Calculated properties

When the point defect Ga(Pt) (site 2 of 3) in monoclinic IrPt3Si4 [#6] (16.7% Ga substitution) is calculated with DFT (r2SCAN), the electronic density of states near the Fermi level (within about 0.4 eV) is 0.230 states/eV per atom.
We ran optB88-vdW on tetragonal SnPb2SiGe4 [#82] and found that its electronic density of states near the Fermi level (within about 0.4 eV) is 0.097 states/eV per atom.
When the point defect Re(i)[0] in hexagonal close-packed rhenium (simulation box of 36 atoms) is calculated with DFT (PBEsol) (remark: doubtful: the cell's symmetry or starting geometry may have kept it from a lower structure), the electronic density of states near the Fermi level (within about 0.4 eV) is 0.767 states/eV per atom.
When a neutral Zr vacancy (site 1 of 4) in HfZr4C2N3 [Cm] (30-atom cell) is calculated with r2SCAN+rVV10, the electronic density of states near the Fermi level (within about 0.4 eV) is 0.207 states/eV per atom.
We ran r2SCAN+D3(BJ)-ATM on the point defect B(i)[0] in monoclinic HfTiMo2Si4 [#12] (simulation box of 32 atoms) and found that its electronic density of states near the Fermi level (within about 0.4 eV) is 0.347 states/eV per atom.
When the point defect As(Si) in trigonal strontium disilicide (SrSi2) [#164] (substitution level 1/18) is calculated with DFT (PBEsol), the electronic density of states near the Fermi level (within about 0.4 eV) is 0.267 states/eV per atom.
We ran DFT (PBE) on orthorhombic dicobalt germanide (Co2Ge) [#62] and found that its electronic density of states near the Fermi level (within about 0.4 eV) is 0.923 states/eV per atom, its spin polarization ratio near the Fermi energy is -30.55 % and its maximum local spin moment is 0.814 μB.
When the point defect V(Te)[0] in trigonal PdTeSe [#156] (simulation box of 27 atoms) is calculated with DFT (PBEsol), the electronic density of states near the Fermi level (within about 0.4 eV) is 0.489 states/eV per atom.
When the point defect V(W)[0] in trigonal WZrS3Se [#156] (simulation box of 24 atoms) is calculated with DFT (PBE), the electronic density of states near the Fermi level (within about 0.4 eV) is 0.463 states/eV per atom.
We ran DFT (PBEsol) on orthorhombic NbWMoSi6 [#42] and found that its electronic density of states near the Fermi level (within about 0.4 eV) is 0.261 states/eV per atom.
We ran DFT (r2SCAN) on the point defect La(i)[0] in tetragonal LaFeSi [#129] (simulation box of 24 atoms) and found that its electronic density of states near the Fermi level (within about 0.4 eV) is 0.645 states/eV per atom.
We ran DFT (PBE) on B2 TiOs and found that its electronic density of states near the Fermi level (within about 0.4 eV) is 0.205 states/eV per atom.
We ran DFT (PBE) on the point defect Sn(Si) in tetragonal cobalt disilicide (CoSi2) [#139] (biaxial ε_∥ = -1.2% on (001), doping level 1/16) and found that its electronic density of states near the Fermi level (within about 0.4 eV) is 0.365 states/eV per atom.
When tetragonal BaPbNb2O6 [#123] is calculated with DFT (PBEsol), the electronic density of states near the Fermi level (within about 0.4 eV) is 0.302 states/eV per atom.
When the point defect V(W)[0] (site 1 of 2) in trigonal TaW2Mo2C5 [#156] (simulation box of 40 atoms) is calculated with DFT (r2SCAN), the electronic density of states near the Fermi level (within about 0.4 eV) is 0.283 states/eV per atom.
We ran DFT (PBE) on OsZr [Pm-3m] and found that its electronic density of states near the Fermi level (within about 0.4 eV) is 0.225 states/eV per atom.
When the point defect H(i)[0] in WC-type molybdenum monocarbide (simulation box of 36 atoms) is calculated with DFT (PBE), the electronic density of states near the Fermi level (within about 0.4 eV) is 0.199 states/eV per atom.
When the point defect V(Nb)[0] in hexagonal NbSnS2 [#194] (simulation box of 32 atoms) is calculated with DFT (PBEsol), the electronic density of states near the Fermi level (within about 0.4 eV) is 0.459 states/eV per atom.
When the point defect V(P)[0] in tetragonal NbSiP [#129] (simulation box of 24 atoms) is calculated with DFT (PBEsol), the electronic density of states near the Fermi level (within about 0.4 eV) is 0.279 states/eV per atom.
When the point defect V(Se)[0] (next to 3 W) in trigonal NbWS2Se2 [#156] (simulation box of 24 atoms) is calculated with PBE+D3(BJ), the electronic density of states near the Fermi level (within about 0.4 eV) is 0.444 states/eV per atom.
We ran DFT (r2SCAN) on the point defect Zr(Y) in C15 yttrium dialuminide (substitution level 1/8) and found that its electronic density of states near the Fermi level (within about 0.4 eV) is 0.441 states/eV per atom.
When the point defect Zn(Al) (11-fold site) in trigonal Cu2Al3 [#164] (biaxial ε_∥ = +1.6% on (0001), doping level 1/27) is calculated with DFT (PBE), the electronic density of states near the Fermi level (within about 0.4 eV) is 0.286 states/eV per atom.
We ran DFT (PBE) on orthorhombic YScB4 [#71] and found that its electronic density of states near the Fermi level (within about 0.4 eV) is 0.312 states/eV per atom.
When cubic Li2NiIn [#216] is calculated with DFT (r2SCAN), the electronic density of states near the Fermi level (within about 0.4 eV) is 0.416 states/eV per atom.